First-principles data

| Compound | Space group | Case | Theory | Remark | Electron effective mass [mₑ] |
|---|---|---|---|---|---|
| Zn2HfSiO6 | R3 | - | DFT (PBE) | - | 0.36 |
| scandium aluminum nitride (Sc₅AlN₆) | Cm, no. 8 | - | DFT (LDA) | - | 0.41 |
| TeTiO4 | Cmmm | - | DFT (PBEsol) | - | 0.38 |
| Ge3Si3N8 | R-3m | +1% biaxial strain in the (0001) plane | PBE+D3(BJ) | - | 0.36 |
| raspite (lead tungstate) | - | uniaxial ε_[100] = +1%, ε⊥ = 0 | DFT (PBE) | doubtful | 1.63 |
| zinc orthotellurate | R3, no. 146 | - | DFT (PBEsol) | - | 0.22 |
| calcium zinc oxide (Ca₅ZnO₆) | P-6m2, no. 187 | (0001)-plane biaxial strain: +1.5% | PBE+D3 | - | 0.47 |
| Cs₃Cl₂Br | Immm, no. 71 | -1.2% uniaxial strain parallel to [100] | DFT (r2SCAN) | - | 0.39 |
| indium gallium aluminum nitride (InGa₃Al₂N₆) | P3m1, no. 156 | - | DFT (LDA) | - | 0.21 |
| magnesium mercury sulfide (Mg₅HgS₆) | P3m1, no. 156 | - | DFT (LDA) | - | 0.19 |
| BST50 | Fm-3m, no. 225 | (001)-plane biaxial strain: -2.4% | DFT (PBE) | - | 0.56 |
| lanthanum yttrium oxide (La₅YO₉) | P3m1, no. 156 | - | DFT (PBE) | doubtful | 1.94 |
| scandium indium aluminum nitride (Sc₃InAl₂N₆) | C2, no. 5 | -2% uniaxial strain parallel to [001] | rev-vdW-DF2 | - | 0.46 |
| HfTi3O8 | C222 | +2.4% uniaxial strain along [010] | DFT (LDA) | - | 0.66 |
| Zr₂As₃NS₁₂ | Pm, no. 6 | - | r2SCAN+rVV10 | - | 0.77 |
| potassium aurate | Cmcm, no. 63 | -1% uniaxial strain parallel to [001] | PBE+D3 | doubtful: the k-points may have missed a band edge, or a crossing of bands | 1.25 |